With HSE06 (partly with r2SCAN force constants) + T-matrix and Boltzmann transport, we obtain for calcium at the indium position in zinc-blende InP (charge -1, defect conc. 1E20 cm-3, w/o free-carrier scattering) (remark: the same calculation in r2SCAN missed its lab check on dopants that give free carriers) an average defect scattering rate of 0.5 THz phonons from mass contrast alone of 0.019 ns⁻¹, an average defect scattering rate of 1 THz phonons from mass contrast alone of 0.34 ns⁻¹, an average defect scattering rate of 1.5 THz phonons from mass contrast alone of 2.3 ns⁻¹, an average defect scattering rate of 2 THz phonons from mass contrast alone of 11 ns⁻¹ and an average defect scattering rate of 3 THz phonons from mass contrast alone of 68 ns⁻¹.
Calculations on germanium at the gallium position in 3C-GaP (charge +1, defect conc. 1E20 cm-3, w/o free-carrier scattering) with PBEsol (partly with r2SCAN force constants) + T-matrix and Boltzmann transport (remark: the same calculation in r2SCAN missed its lab check on dopants that give free carriers) yield an average defect scattering rate of 0.5 THz phonons from mass contrast alone of 1.9e-05 ns⁻¹, an average defect scattering rate of 1 THz phonons from mass contrast alone of 0.00036 ns⁻¹, an average defect scattering rate of 1.5 THz phonons from mass contrast alone of 0.0025 ns⁻¹, an average defect scattering rate of 2 THz phonons from mass contrast alone of 0.015 ns⁻¹ and an average defect scattering rate of 3 THz phonons from mass contrast alone of 0.21 ns⁻¹.
With HSE06 (partly with r2SCAN force constants) + T-matrix and Boltzmann transport, we obtain for zinc at the gallium position in cubic GaAs (charge -1, defect conc. 1E20 cm-3, w/o free-carrier scattering) (remark: the same calculation in r2SCAN missed its lab check on dopants that give free carriers; the change in the bonds probably reaches beyond the atoms calculated) an average defect scattering rate of 0.5 THz phonons from mass contrast alone of 4.1e-05 ns⁻¹, an average defect scattering rate of 1 THz phonons from mass contrast alone of 0.00079 ns⁻¹, an average defect scattering rate of 1.5 THz phonons from mass contrast alone of 0.0060 ns⁻¹, an average defect scattering rate of 2 THz phonons from mass contrast alone of 0.048 ns⁻¹, an average defect scattering rate of 3 THz phonons from mass contrast alone of 0.19 ns⁻¹ and an average defect scattering rate of 4 THz phonons from mass contrast alone of 0.028 ns⁻¹.
With PBEsol (partly with r2SCAN force constants) + T-matrix and Boltzmann transport, we obtain for niobium at the zinc position in wurtzite ZnO (charge +3, defect conc. 1E20 cm-3, w/o free-carrier scattering) (remark: the same calculation in r2SCAN missed its lab check on dopants that give free carriers; the change in the bonds probably reaches beyond the atoms calculated) an average defect scattering rate of 1.5 THz phonons from mass contrast alone of 0.23 ns⁻¹, an average defect scattering rate of 2 THz phonons from mass contrast alone of 1.1 ns⁻¹, an average defect scattering rate of 3 THz phonons from mass contrast alone of 9.2 ns⁻¹ and an average defect scattering rate of 4 THz phonons from mass contrast alone of 7.2 ns⁻¹.
With PBEsol (partly with r2SCAN force constants) + T-matrix and Boltzmann transport, we obtain for tungsten at the silicon position in 4H-SiC (4H, Si(k) site, q = +2, defect concentration 1×10²⁰ cm⁻³, free-carrier scattering neglected) (remark: the same calculation in r2SCAN missed its lab check on dopants that give free carriers; from a small supercell, whose images affect the defect strongly) an average defect scattering rate of 2 THz phonons from mass contrast alone of 4.2 ns⁻¹, an average defect scattering rate of 3 THz phonons from mass contrast alone of 56 ns⁻¹, an average defect scattering rate of 4 THz phonons from mass contrast alone of 710 ns⁻¹, an average defect scattering rate of 6 THz phonons from mass contrast alone of 110 ns⁻¹, an average defect scattering rate of 8 THz phonons from mass contrast alone of 59 ns⁻¹ and an average defect scattering rate of 12 THz phonons from mass contrast alone of 68 ns⁻¹.
With PBEsol (partly with r2SCAN force constants) + T-matrix and Boltzmann transport, we obtain for Mo on Al's site in alpha-Al2O3 (space group R-3c) (charge +3, no free-carrier scattering, 1e20 defects/cm³) (remark: the same calculation in r2SCAN missed its lab check on dopants that give free carriers) an average defect scattering rate of 2 THz phonons from mass contrast alone of 0.68 ns⁻¹, an average defect scattering rate of 3 THz phonons from mass contrast alone of 5.4 ns⁻¹, an average defect scattering rate of 4 THz phonons from mass contrast alone of 38 ns⁻¹, an average defect scattering rate of 6 THz phonons from mass contrast alone of 160 ns⁻¹, an average defect scattering rate of 8 THz phonons from mass contrast alone of 75 ns⁻¹ and an average defect scattering rate of 12 THz phonons from mass contrast alone of 38 ns⁻¹.
Calculations on manganese at the magnesium position in rock-salt MgO (neutral defect with 5 unpaired electrons, concentration 1 × 10²⁰ cm⁻³) with HSE06 (partly with r2SCAN force constants) + T-matrix and Boltzmann transport (remark: the same calculation in r2SCAN missed its lab check; leaves out scattering by the defect's spin or reorientation) yield an average defect scattering rate of 2 THz phonons from mass contrast alone of 0.17 ns⁻¹, an average defect scattering rate of 3 THz phonons from mass contrast alone of 1.1 ns⁻¹, an average defect scattering rate of 4 THz phonons from mass contrast alone of 5.8 ns⁻¹, an average defect scattering rate of 6 THz phonons from mass contrast alone of 120 ns⁻¹, an average defect scattering rate of 8 THz phonons from mass contrast alone of 42 ns⁻¹ and an average defect scattering rate of 12 THz phonons from mass contrast alone of 17 ns⁻¹.
With PBEsol (partly with r2SCAN force constants) + T-matrix and Boltzmann transport, we obtain for arsenic at the nitrogen position in beta-Si3N4 (defect conc. 1E20/cm3, N site (Wyckoff 6h), net charge +2, interstitial-like As next to the vacated site, excl. carrier scattering of phonons) (remark: the same calculation in r2SCAN missed its lab check on dopants that give free carriers; this method makes the pure crystal's conductivity far too high) an average defect scattering rate of 2 THz phonons from mass contrast alone of 1.1 ns⁻¹, an average defect scattering rate of 3 THz phonons from mass contrast alone of 15 ns⁻¹, an average defect scattering rate of 4 THz phonons from mass contrast alone of 130 ns⁻¹, an average defect scattering rate of 6 THz phonons from mass contrast alone of 100 ns⁻¹, an average defect scattering rate of 8 THz phonons from mass contrast alone of 71 ns⁻¹ and an average defect scattering rate of 12 THz phonons from mass contrast alone of 52 ns⁻¹.
Calculations on As on Ge's site in diamond-cubic Ge (space group Fd-3m) (charge +1, no free-carrier scattering, 1e20 defects/cm³) with PBEsol (partly with r2SCAN force constants) + T-matrix and Boltzmann transport (remark: the same calculation in r2SCAN missed its lab check on dopants that give free carriers; the host's gap nearly or wholly closes in this functional) yield an average defect scattering rate of 0.5 THz phonons from mass contrast alone of 1.4e-05 ns⁻¹, an average defect scattering rate of 1 THz phonons from mass contrast alone of 0.00027 ns⁻¹, an average defect scattering rate of 1.5 THz phonons from mass contrast alone of 0.0025 ns⁻¹, an average defect scattering rate of 2 THz phonons from mass contrast alone of 0.021 ns⁻¹, an average defect scattering rate of 3 THz phonons from mass contrast alone of 0.034 ns⁻¹ and an average defect scattering rate of 4 THz phonons from mass contrast alone of 0.0086 ns⁻¹.
With HSE06 (partly with r2SCAN force constants) + T-matrix and Boltzmann transport, we obtain for silicon at the gallium position in β-Ga2O3 (1 × 10²⁰ defects per cm³ on tetrahedral gallium sites, each of charge +1, excluding scattering by free electrons and holes) (remark: the same calculation in r2SCAN missed its lab check on dopants that give free carriers; the longest shear waves are probably too slow) an average defect scattering rate of 1 THz phonons from mass contrast alone of 0.027 ns⁻¹.
With r2SCAN + T-matrix and Boltzmann transport, we obtain for hafnium at the indium position in zinc-blende InAs (space group F-43m, no. 216) (charge +1, defect conc. 1E20 cm-3, w/o free-carrier scattering) (remark: this method missed its lab check on dopants that give free carriers; the host's gap nearly or wholly closes in this functional) an average defect scattering rate of 0.5 THz phonons from mass contrast alone of 0.022 ns⁻¹, an average defect scattering rate of 1 THz phonons from mass contrast alone of 0.93 ns⁻¹, an average defect scattering rate of 1.5 THz phonons from mass contrast alone of 16 ns⁻¹ and an average defect scattering rate of 2 THz phonons from mass contrast alone of 7.0 ns⁻¹.
With r2SCAN + T-matrix and Boltzmann transport, we obtain for Sn on Zn's site in ZnInGaO4 (space group R3m) (ordered model, charge +2, no free-carrier scattering, 1e20 defects/cm³) (remark: this method missed its lab check on dopants that give free carriers; the real, disordered material conducts heat much less well) an average defect scattering rate of 0.5 THz phonons from mass contrast alone of 0.0035 ns⁻¹, an average defect scattering rate of 1 THz phonons from mass contrast alone of 0.066 ns⁻¹, an average defect scattering rate of 1.5 THz phonons from mass contrast alone of 0.45 ns⁻¹, an average defect scattering rate of 2 THz phonons from mass contrast alone of 2.8 ns⁻¹, an average defect scattering rate of 3 THz phonons from mass contrast alone of 28 ns⁻¹ and an average defect scattering rate of 4 THz phonons from mass contrast alone of 36 ns⁻¹.
With HSE06 (partly with r2SCAN force constants) + T-matrix and Boltzmann transport, we obtain for substitutional copper in C (space group Fd-3m, no. 227) (defect charge -1, spin moment 2 μB, concentration 1·10²⁰ cm⁻³, neglecting scattering by free electrons and holes) (remark: the same calculation in r2SCAN missed its lab check on dopants that give free carriers; leaves out scattering by the defect's spin or reorientation; rough, as its spin state depends on the k-points) an average defect scattering rate of 4 THz phonons from mass contrast alone of 0.97 ns⁻¹, an average defect scattering rate of 6 THz phonons from mass contrast alone of 7.6 ns⁻¹, an average defect scattering rate of 8 THz phonons from mass contrast alone of 54 ns⁻¹, an average defect scattering rate of 12 THz phonons from mass contrast alone of 340 ns⁻¹, an average defect scattering rate of 16 THz phonons from mass contrast alone of 85 ns⁻¹ and an average defect scattering rate of 24 THz phonons from mass contrast alone of 74 ns⁻¹.
With PBEsol (partly with r2SCAN force constants) + T-matrix and Boltzmann transport, we obtain for carbon at the boron position in c-BN (defect charge -1, C in a relaxed off-site position, scattering by free carriers excluded, 1e20 defects per cm³) (remark: the same calculation in r2SCAN missed its lab check on dopants that give free carriers) an average defect scattering rate of 3 THz phonons from mass contrast alone of 0.00021 ns⁻¹, an average defect scattering rate of 4 THz phonons from mass contrast alone of 0.00070 ns⁻¹, an average defect scattering rate of 6 THz phonons from mass contrast alone of 0.0038 ns⁻¹, an average defect scattering rate of 8 THz phonons from mass contrast alone of 0.014 ns⁻¹, an average defect scattering rate of 12 THz phonons from mass contrast alone of 0.098 ns⁻¹ and an average defect scattering rate of 16 THz phonons from mass contrast alone of 0.48 ns⁻¹.
With HSE06 (partly with r2SCAN force constants) + T-matrix and Boltzmann transport, we obtain for P on Al's site in zinc-blende AlAs (space group F-43m) (charge +2, no free-carrier scattering, 1e20 defects/cm³) (remark: the same calculation in r2SCAN missed its lab check on dopants that give free carriers) an average defect scattering rate of 0.5 THz phonons from mass contrast alone of 4.5e-05 ns⁻¹, an average defect scattering rate of 1 THz phonons from mass contrast alone of 0.00081 ns⁻¹, an average defect scattering rate of 1.5 THz phonons from mass contrast alone of 0.0051 ns⁻¹, an average defect scattering rate of 2 THz phonons from mass contrast alone of 0.024 ns⁻¹, an average defect scattering rate of 3 THz phonons from mass contrast alone of 0.26 ns⁻¹ and an average defect scattering rate of 4 THz phonons from mass contrast alone of 0.22 ns⁻¹.
Calculations on Sb on Al's site in wurtzite AlN (space group P63mc) (charge +2, no free-carrier scattering, 1e20 defects/cm³) with PBEsol (partly with r2SCAN force constants) + T-matrix and Boltzmann transport (remark: the same calculation in r2SCAN missed its lab check on dopants that give free carriers) yield an average defect scattering rate of 2 THz phonons from mass contrast alone of 2.4 ns⁻¹, an average defect scattering rate of 3 THz phonons from mass contrast alone of 25 ns⁻¹, an average defect scattering rate of 4 THz phonons from mass contrast alone of 240 ns⁻¹, an average defect scattering rate of 6 THz phonons from mass contrast alone of 100 ns⁻¹, an average defect scattering rate of 8 THz phonons from mass contrast alone of 65 ns⁻¹ and an average defect scattering rate of 12 THz phonons from mass contrast alone of 65 ns⁻¹.
Calculations on beryllium at the gallium position in wurtzite GaN (space group P63mc, no. 186) (charge -1, defect conc. 1E20 cm-3, w/o free-carrier scattering) with HSE06 (partly with r2SCAN force constants) + T-matrix and Boltzmann transport (remark: the same calculation in r2SCAN missed its lab check on dopants that give free carriers) yield an average defect scattering rate of 1 THz phonons from mass contrast alone of 0.031 ns⁻¹, an average defect scattering rate of 1.5 THz phonons from mass contrast alone of 0.15 ns⁻¹, an average defect scattering rate of 2 THz phonons from mass contrast alone of 0.46 ns⁻¹, an average defect scattering rate of 3 THz phonons from mass contrast alone of 2.1 ns⁻¹, an average defect scattering rate of 4 THz phonons from mass contrast alone of 6.3 ns⁻¹ and an average defect scattering rate of 6 THz phonons from mass contrast alone of 41 ns⁻¹.
Calculations on substitutional sulfur in c-Si (charge +2, defect conc. 1E20 cm-3, w/o free-carrier scattering) with HSE06 (partly with r2SCAN force constants) + T-matrix and Boltzmann transport (remark: the same calculation in r2SCAN missed its lab check on dopants that give free carriers; from a small supercell, whose images affect the defect strongly) yield an average defect scattering rate of 1 THz phonons from mass contrast alone of 0.00052 ns⁻¹, an average defect scattering rate of 1.5 THz phonons from mass contrast alone of 0.0029 ns⁻¹, an average defect scattering rate of 2 THz phonons from mass contrast alone of 0.010 ns⁻¹, an average defect scattering rate of 3 THz phonons from mass contrast alone of 0.087 ns⁻¹, an average defect scattering rate of 4 THz phonons from mass contrast alone of 0.63 ns⁻¹ and an average defect scattering rate of 6 THz phonons from mass contrast alone of 0.98 ns⁻¹.
Calculations on phosphorus at the boron position in zinc-blende BAs (charge +2, defect conc. 1E20 cm-3, w/o free-carrier scattering) with PBEsol (partly with r2SCAN force constants) + T-matrix and Boltzmann transport (remark: the same calculation in r2SCAN missed its lab check on dopants that give free carriers; from a small supercell, whose images affect the defect strongly) yield an average defect scattering rate of 1.5 THz phonons from mass contrast alone of 0.019 ns⁻¹, an average defect scattering rate of 2 THz phonons from mass contrast alone of 0.064 ns⁻¹, an average defect scattering rate of 3 THz phonons from mass contrast alone of 0.44 ns⁻¹, an average defect scattering rate of 4 THz phonons from mass contrast alone of 2.7 ns⁻¹, an average defect scattering rate of 6 THz phonons from mass contrast alone of 3.4 ns⁻¹ and an average defect scattering rate of 8 THz phonons from mass contrast alone of 0.86 ns⁻¹.
With r2SCAN + T-matrix and Boltzmann transport, we obtain for phosphorus at the silicon position in zinc-blende Ge0.5Si0.5 (space group F-43m, no. 216) (modeled as ordered, q = +1 defects at 1E20/cm³, no phonon scattering by electrons or holes) (remark: this method missed its lab check on dopants that give free carriers; the real, disordered material conducts heat much less well) an average defect scattering rate of 0.5 THz phonons from mass contrast alone of 1.5e-05 ns⁻¹, an average defect scattering rate of 1 THz phonons from mass contrast alone of 0.00026 ns⁻¹, an average defect scattering rate of 1.5 THz phonons from mass contrast alone of 0.0015 ns⁻¹, an average defect scattering rate of 2 THz phonons from mass contrast alone of 0.0062 ns⁻¹, an average defect scattering rate of 3 THz phonons from mass contrast alone of 0.077 ns⁻¹ and an average defect scattering rate of 4 THz phonons from mass contrast alone of 0.080 ns⁻¹.